Within r2SCAN, Ag2CdZn3Ga2S8 (P1, #1) is found to have a ΔE_f of -0.78 eV/atom. Within PET-MAD, an In4AsSe3(112) slab (I4/mmm, #139) is found to have an adsorption energy of intact H2O from a machine-learned potential, with geometries optimized by the same potential of -0.45 eV.